Computed values

- an extra K atom in amorphous SiBCN with 8% H, charge +1, mean over cells: DFT (r2SCAN) (remark: the glass is a bond-switching model; the guest binds to a flaw of the glass in some cells) Bader charge of K at the start of migration 0.89 e, net magnetic moment (spin) before the hop 0 μ_B, nearest-neighbor distance of K in the initial state of migration 2.86 Å, host strain energy at the start of the migration path -0.97 eV
- the reaction Al(CH3)2Br* → Al(CH3)2* + Br* on Mo(110): harmonic transition-state theory on optB88-vdW//rev-vdW-DF2 (remark: the same calculation in rev-vdW-DF2 missed its lab check on barriers; an earlier saddle may be higher; a reactant or product has no intact minimum) base-10 logarithm of the per-site reverse rate constant in s⁻¹ at 300 °C and unit coverages 10.3
- gas-phase reaction Ru(C6H6)(chd) + Si(O)(OSiH3)3 → Ru(cyclo[CH2CHCHCHCHCH])(C6H6) + Si(OH)(OSiH3)3, second reactant: a molecular model of a non-bridging oxygen, which is an Si-O radical; surface modeled: silica; chd: 1,3-cyclohexadiene: collision theory for hard spheres 5 Å across (remark: not checked against measurements; no saddle was found, and the real rate may be far lower) log10 of an upper limit on the rate constant (cm³ molecule⁻¹ s⁻¹) at 100 °C in the high-pressure limit -9.7, log10 of an upper limit on the rate constant (cm³ molecule⁻¹ s⁻¹) at 200 °C in the high-pressure limit -9.6, log10 of an upper limit on the rate constant (cm³ molecule⁻¹ s⁻¹) at 300 °C in the high-pressure limit -9.6, log10 of an upper limit on the rate constant (cm³ molecule⁻¹ s⁻¹) at 400 °C in the high-pressure limit -9.5
- hydroxylated wurtzite ZnO(0001) surface with 5.6 OH per nm² in bridge sites, surface O atom (bonded to H and Zn, and to Ga of the adsorbate; donating an H bond to O; 0.4 Å above the adsorbate-free surface's top heavy atom) beside the adsorbed product of the step O-H* + GaMe3 → O-GaMe2* + CH4, surface coverage 0.92 nm⁻²: r2SCAN ΔSCF on r2SCAN+rVV10 geometries (remark: its lab check passed, but had no case like this; the slab has an unscreened polarization field; the product may have lower forms) O 1s XPS shift due to final-state effects, measured from the substrate's own peak 1.07 eV
- gaseous AlMe2(OH)⁺, doublet, cation of: hydroxodimethylaluminium: ωB97X-D3(BJ) zero-point energy 2.246 eV
- amorphous In-Zn oxide (In:Zn = 1:1), In atom (bonded to 5 O; 3.59 Å from the defect) at an O vacancy (charge +2; the missing O was bonded to 4 In; nearest metals In at 1.8 Å, In at 2.3 Å, In at 2.7 Å, In at 2.7 Å and In at 3.4 Å): DFT (r2SCAN) (remark: not checked against measurements; a learned potential made the glass; the structure isn't a minimum in HSE06; includes a lasting rearrangement of the glass; without the cell's charged background, about 0.2 eV higher per unit of positive charge; with the core hole its sign may differ) initial-state In 1s core-level binding energy shift relative to the In average in the defect-free film 0.01 eV, change in the atom's initial-state In 1s binding energy on introducing the defect 0.20 eV
- the gas-phase reaction Mo(MeCp)(CO)(NO) + B(OH)(OSiH3)2 → MoH(OB(OSiH3)2)(MeCp)(CO)(NO), second reactant: a molecular model of boron's hydroxyl; surface modeled: silica: r2SCAN-D4//ωB97X-D3(BJ) (remark: not checked against measurements) enthalpic barrier at 298 K from infinitely separated reactants along the singlet reaction path -34.5 kJ/mol
- Si4O5N2/Si(001) stack, Si atom (bonded to 1 H at 1.67 Å and 4 Si at 2.35 to 2.54 Å; bonded to the added H; 8.8 Å into the Si from the interface) at interstitial H (charge -1; 7.9 Å into the Si from the interface) in a stack: r2SCAN ΔSCF on HSE06 geometries (remark: atoms' shifts narrowly missed their lab check; one small model of the interface; the frozen core made Si's shifts 12% too large in test molecules) Si 2p binding energy shift with respect to the same atom without the defect -0.49 eV
- NH2NH* on Rh(111) at an acac precoverage of 1.3 nm⁻², 1.57 nm² cell, acac: acetylacetonate: optB88-vdW//rev-vdW-DF2 (remark: the same calculation in rev-vdW-DF2 missed its lab check on clean surfaces) formation energy ΔEf with respect to gaseous NH3 and H2 0.40 eV
- F on O's site in amorphous InGaZnO4, at an O site originally bonded to Ga at 1.82 Å, Zn at 2.01 Å, In at 2.11 Å, Fermi level at the conduction band minimum, against ½F2 and ½O2: HSE06 (relaxed in HSE06) (remark: a learned potential made the glass; not checked against measurements; one site in one model) E_f (q = +1) -0.54 eV
- 4H-carborundum in P6_3mc, point defect In_{Si}, 4H polytype, charge 0, spin 1/2, on the hexagonal site of Si, about C1 symmetry, nucleus: C with 4 Si at 1.89 to 1.90 Å, 2.89 Å from the atom with the most spin: hybrid DFT (HSE06) A(¹³C) principal value (smallest in magnitude) -0.32 MHz, intermediate-magnitude principal value of the ¹³C hyperfine tensor -0.45 MHz, A(¹³C) principal value (largest in magnitude) 34.0 MHz, core polarisation term of the ¹³C isotropic HFCC -13.1 MHz
- clean (110) facet of W, reaction Mo(cht)(CO)3 → C10H7MoO3* + H* (by C-H scission; Mo(cht)(CO)3 = tricarbonyl(cycloheptatriene)molybdenum) at a full inhibitor layer of 3-hexyne (bound by hexyne → C6H9* + ½ H2; 3.4 per nm²), surface cell area 1.48 nm², p = 10 Pa: transition-state theory on rev-vdW-DF2//r2SCAN+rVV10 (remark: not checked against measurements; from a constrained structure, not a true saddle; the top may be a constrained point on the way into the layer; with estimated vibrations) log10 of the forward rate constant from the adsorbed state (s⁻¹) at 250 °C -22.8
- gas-phase reaction Pt(CO)3(NMe3) → Pt(CO)3 + NMe3: CCSD(T)//PBE0-D3(BJ) (remark: not checked against measurements) bond dissociation enthalpy at 298 K 32.6 kJ/mol
- isolated neutral B–Tl diatomic system, lowest-lying state found, central collision (b = 0), energy in the centre-of-mass frame: scalar-relativistic CCSD(T) (remark: not checked against measurements; lacks spin-orbit coupling, which matters here) r_min(E = 1 eV) 1.706 Å, r_min(E = 3 eV) 1.588 Å, r_min(E = 10 eV) 1.378 Å, r_min(E = 30 eV) 1.135 Å, r_min(E = 100 eV) 0.867 Å
- an O vacancy near the interface of SiO2 on the polar faces of GaN, 4.4 Å into the amorphous SiO2 from interface 1, the Ga face, (0001), of GaN against SiO2, at a site bonded to 2 Si: HISS (remark: one site in one model; shallow levels aren't counted; the defect moves or rebonds away from this site) charge state with the lowest formation energy at every Fermi level in the GaN gap 2 e
- the gas-phase dissociation SiHClBr2 → SiHBr2 + Cl: r2SCAN-D4//ωB97X-D3(BJ) (remark: not checked against measurements) bond cleavage energy at 0 K 4.49 eV
- amorphous MoO3 with 4.1 OH per nm² (a model of molybdenum's native oxide), reaction O-H* + HfCpCl3 → O-Hf(C5H5)Cl2* + HCl (HfCpCl3 = trichloro(cyclopentadienyl)hafnium), 1.46 nm² cell, gas at 10 Pa: transition-state theory on optB88-vdW//r2SCAN+rVV10 (remark: not checked against measurements; one patch of a glass that a learned potential made) Arrhenius activation energy for desorption of the gaseous product at 250 °C 0.56 eV, log10 k_des (k_des in s⁻¹) for the gaseous product at 250 °C 10.7
- clean Co(0001) single-crystal surface, ordered monolayer of the phosphonic acid C4H11O3P (R-PO(OH)2 → RPO3* + H2, R = butyl), Γ = 3.81 molecules nm⁻², 1/cell: optB88-vdW on rev-vdW-DF2 geometries (remark: not checked against measurements; noisy by about 0.05 eV) φ (uncoated substrate) 5.23 eV
- zinc-blende InP in F-43m, C on P's site next to interstitial H, charge 0, C3v symmetry, local vibrational mode: the 2nd highest of 4, a bend or wag of H across its bond to C, 2-fold degenerate: HSE06 at r2SCAN's lattice ω_harm (64-site cell, 1 k-point) 706 cm^-1
- missing O atom with N added, near the boundary of amorphous SiO2 on amorphous InGaZnO4 (model 2), z = 2.3 Å into amorphous InGaZnO4, with z = 0 at interface 1: hybrid DFT (HSE06) (remark: one site in one model) total spin magnetisation in charge state 0 1 μ_B, nearest-neighbour distance of the N atom (N–Ga), q = 0 1.903 Å, IAO partial charge on N (charge state 0) -0.83 e, largest Hirshfeld atomic magnetic moment, on N, in charge state 0 0.79 μ_B
- dimerized Si(100)-(2×1) slab with one Si–NH2 and one Si–H bond per dimer (all Si–NH2 on the same side of the row), band of the symmetric N-H stretch of NH2 bonded to Hf and Si (one mode per cell) at the reacting site after the step N-H* + HfCl4 → N-HfCl3* + HCl, computational cell 1.2 nm² in area: DFT-PBEsol (remark: the product may have lower forms) mean bond distance of the stretching bonds 1.030 Å
- otherwise H-passivated Si(001)-2×1 surface, reaction SiCl3* + H* → SiCl2* + HCl(g) (elimination from an adsorbed fragment; the group's Cl leaves with the other site's H, and its Si atom bonds to that site) at neighbouring atoms of two dimers in one row (Ge-SiCl3 and Ge-H), slab model with a 2.36 nm² lateral cell: transition-state theory on r2SCAN+rVV10 (remark: not checked against measurements) log10 of the rate coefficient for crossing the barrier, in s⁻¹, at 400 °C -7.1, log10 of the rate coefficient for crossing the barrier, in s⁻¹, at 600 °C -2.3, log10 of the rate coefficient for crossing the barrier, in s⁻¹, at 800 °C 0.7, log10 of the rate coefficient for crossing the barrier, in s⁻¹, at 1000 °C 2.8
- oxygen vacancy near the a-Hf0.5Zr0.5O2/a-SiO2 interface, mixed Hf/Zr coordination (2 Hf, 1 Zr), 2.7 Å inside a-Hf0.5Zr0.5O2 from interface 1: hybrid DFT (HSE06) (remark: one site in one model; shallow levels aren't counted; includes a wider rearrangement of the stack; a lower structure may be missing) equilibrium trap charge state with EF at Ev of a-Hf0.5Zr0.5O2 2 e, thermodynamically stable charge state for EF at the a-Hf0.5Zr0.5O2 CBM 0.00 e
- β-Si3N4(0001) with 6.0 NH2 and 6.0 NH per nm², S atom (bonded to N and Si of the surface; accepting an H bond from N) of reacted atomic S (turned into H2NS (with NH2 from the slab, on Si)), coverage 0.67 per nm²: PBEsol ΔSCF on r2SCAN+rVV10 geometries (remark: not checked against measurements; other products may be lower) sulfur 2p3/2 core-electron binding energy shift (ΔCEBE) from S bonded to 2 H in gaseous H2S -3.43 eV
- (001)-oriented polar orthorhombic Hf0.5Zr0.5O2 (space group Pca2_1) between short-circuited (110)-oriented molybdenum electrodes, 8 cation planes thick, ordered alloy, bcc Mo strained to fit the film, abrupt single-domain model, polarization counted from cubic fluorite, with Ti in place of all the outermost cations at its top interface, polarized toward the top interface: HSE06 band edges on the r2SCAN+rVV10 line-up (remark: this method missed its lab check) n-type Schottky barrier with polarisation pointing away from the interface 2.19 eV, electron Schottky barrier height with polarization pointing toward the interface 2.42 eV, depth of the valence-band maximum below the electrode Fermi level (P away from the interface) 3.59 eV, Φp (P pointing toward the interface) 3.36 eV
- gas-phase dissociative electron attachment e⁻ + AlH2(iBu) → AlH(iBu) + H⁻: ωB97M-V//ωB97X-D3(BJ) (remark: not checked against measurements) 0 K thermochemical limit for the reaction 2.89 eV
- gaseous ReMe⁻, sextet, anion of: methylrhenium: ωB97X-D3(BJ) Re–C separation 2.187 Å
- Σ3 (112) symmetric tilt grain boundary about the [1-10] axis in CsCl-type RuAl, with Sn substituting for Ru, solute coverage of 1.15 nm⁻²: DFT (r2SCAN) (remark: not checked against measurements) most-stable-site segregation energy, bulk RuAl same-site reference, negative when bound -0.60 eV
- SrTiO3 crystallized in a perovskite lattice, (111) film clamped to the lattice of SrNbO3, space group Cc, pseudocubic axes a ≤ b ≤ c, single domain at 0 K and fixed strain: DFT-PBEsol (remark: the same calculation in r2SCAN+rVV10 missed its lab check; the cell is polar, so this may be a frozen ferroelectric's response; r2SCAN+rVV10 missed a lab check of how strain shifts anatase's soft mode; omits the quantum motion that keeps real SrTiO3 non-polar) through-thickness polarization induced by a 1 MV/cm field (polarity with the stronger response) 5.62 μC cm⁻², stored energy density U (E = 1 MV/cm, out of plane, softer polarity) 2.89 J/cm³
- gaseous PdCp(OH), name: (cyclopentadienyl)(hydroxo)palladium: ωB97X-D3(BJ) (remark: a ground state's spin is unsure) Hirshfeld charge on Pd 0.63 e, cyclopentadienyl Hirshfeld charge q(Cp) -0.24 e, total Hirshfeld charge on the hydroxido ligand -0.39 e, Pd Hirshfeld spin population 1.17, Hirshfeld spin density on the cyclopentadienyl ligand 0.56, Hirshfeld spin population on the hydroxo ligand 0.27
- gaseous AlC4Cl2H10N, the monomer of Al2(NHtBu)2Cl4, from the crystal with space group P21/c, 2 formula units per primitive cell, hypothetical packing copied from the Ga analogue: rev-vdW-DF2 molecular dipole moment 2.85 D, harmonic wavenumber of the lowest-frequency vibrational mode 20 cm^-1
- coplanar Se vacancy pair on neighbouring sites in free-standing 1T-SnSe2 monolayer: r2SCAN+rVV10 (remark: depends on the cell's size; a carrier spreads over the cell; not checked against measurements) E_f(q = 0), referenced to bulk Se 2.64 eV, formation energy of the neutral defect under Sn-rich conditions 1.52 eV, formation energy of the neutral defect under Se-rich conditions 2.64 eV